DFT results

Calculations on an isolated sheet of rhombohedral chromium(III) bromide (thickness 1 layer) with TPSS yield an electron affinity of 4.62 eV.
Calculations on the (001) surface of NaCl-type magnesium selenide (d_slab = 10.9 Å) with r2SCAN yield an electron affinity of 2.97 eV.
With vdW-DF-cx, we obtain for a sheet of WSSe in P3m1 (3 layers) (remark: doubtful) an electron affinity of 5.12 eV.
Calculations on the (0001) surface of ordered Sn0.5Ge0.5 in R-3m (hydrogen-terminated film, 14.3 Å thick) with PBEsol yield an electron affinity of 4.55 eV.
Calculations on an isolated sheet of MgGeBr6 with revPBE yield an electron affinity of 5.68 eV.
Calculations on an isolated sheet of BiSb3S3Te3 in Cm (2 layers thick) with LDA (remark: doubtful) yield an electron affinity of 4.41 eV.
With vdW-DF-cx, we obtain for the (110) surface of SnPbS2 in P4/mmm (d_slab = 5.9 Å) an electron affinity of 3.02 eV.
Calculations on the (10-10) surface of wurtzite zinc(II) sulfide (d_slab = 9.8 Å) with HSE06@PBE yield an electron affinity of 3.33 eV. As measured, ZnS (cubic, F-43m) has an electron affinity of 3.9 eV (298 K).